Relaxed structures from a DFT study of the reaction SiHCl3* → SiCl3* + H* on Si-terminated CoSi2(111) precovered with 1.8 PF3 per nm²

They can include metastable forms and reference structures, such as a clean host or a free molecule. Learned potentials proposed many of the starting structures, and made any amorphous part.

A slab (Co36F6P2Si72), relaxed in rev-vdW-DF2 with the first 54 atoms held:
116
Lattice="11.3475 0 0 -5.6737 9.8272 0 0 0 30" pbc="T T F"
Si 0 2.184 6
Si 3.783 2.184 6
Si 7.565 2.184 6
Si -1.891 5.46 6
Si 1.891 5.46 6
Si 5.674 5.46 6
Si -3.782 8.735 6
Si 0 8.735 6
Si 3.783 8.735 6
Co 1.891 1.092 6.772
Co 5.674 1.092 6.772
Co 9.456 1.092 6.772
Co 0 4.368 6.772
Co 3.783 4.368 6.772
Co 7.565 4.368 6.772
Co -1.891 7.643 6.772
Co 1.891 7.643 6.772
Co 5.674 7.643 6.772
Si 0 0 7.544
Si 3.783 0 7.544
Si 7.565 0 7.544
Si -1.891 3.276 7.544
Si 1.891 3.276 7.544
Si 5.674 3.276 7.544
Si -3.783 6.552 7.544
Si 0 6.552 7.544
Si 3.783 6.552 7.544
Si 1.891 1.092 9.088
Si 5.674 1.092 9.088
Si 9.456 1.092 9.088
Si 0 4.368 9.088
Si 3.783 4.368 9.088
Si 7.565 4.368 9.088
Si -1.891 7.643 9.088
Si 1.891 7.643 9.088
Si 5.674 7.643 9.088
Co 0 0 9.861
Co 3.783 0 9.861
Co 7.565 0 9.861
Co -1.891 3.276 9.861
Co 1.891 3.276 9.861
Co 5.674 3.276 9.861
Co -3.783 6.552 9.861
Co 0 6.552 9.861
Co 3.783 6.552 9.861
Si 0 2.184 10.633
Si 3.783 2.184 10.633
Si 7.565 2.184 10.633
Si -1.891 5.46 10.633
Si 1.891 5.46 10.633
Si 5.674 5.46 10.633
Si -3.782 8.735 10.633
Si 0 8.735 10.633
Si 3.783 8.735 10.633
Si -1.859 3.257 12.188
Si 1.903 3.29 12.186
Si 5.665 3.255 12.187
Si 0.012 6.545 12.175
Si 3.796 6.544 12.174
Si -3.769 6.569 12.187
Si -1.86 9.809 12.186
Si 1.902 9.82 12.174
Si 5.667 9.81 12.186
Co 7.577 2.177 12.916
Co -1.879 5.453 12.916
Co 5.687 5.452 12.916
Co 0.038 2.162 12.962
Co 3.765 2.161 12.962
Co 1.903 5.484 12.962
Co 0.036 8.715 12.961
Co 3.768 8.713 12.962
Co -3.771 8.762 12.962
Si 5.682 1.087 13.695
Si 9.462 1.086 13.694
Si 0.008 4.365 13.694
Si 3.791 4.364 13.694
Si 7.573 4.363 13.68
Si -1.882 7.639 13.695
Si 5.681 7.638 13.694
Si 1.897 1.088 13.788
Si 1.897 7.64 13.762
Si 7.565 2.211 15.205
Si -1.915 5.446 15.205
Si 5.697 5.446 15.205
Si 0.019 2.173 15.274
Si 3.762 2.174 15.275
Si 1.89 5.519 15.264
Si 0.05 8.707 15.263
Si 3.73 8.707 15.264
Si -3.784 8.757 15.275
Co 5.671 1.093 15.992
Co 9.455 1.093 15.991
Co -0.001 4.368 15.991
Co 3.779 4.37 15.99
Co 7.563 4.369 15.998
Co -1.893 7.645 15.992
Co 5.671 7.645 15.99
Co 1.889 1.093 16.393
Co 1.888 7.645 16.39
Si 1.889 3.384 16.645
Si -1.804 9.777 16.646
Si 5.579 9.775 16.645
Si 7.562 0.12 16.667
Si 5.677 3.283 16.672
Si 9.444 3.283 16.673
Si -0.105 6.495 16.667
Si 3.88 6.495 16.668
Si 7.561 6.545 16.672
P 1.882 1.096 18.462
P 1.885 7.647 18.458
F 0.697 1.78 19.254
F 3.067 1.78 19.255
F 1.885 6.279 19.254
F 0.701 8.33 19.255
F 3.07 8.33 19.254
F -3.791 9.555 19.255
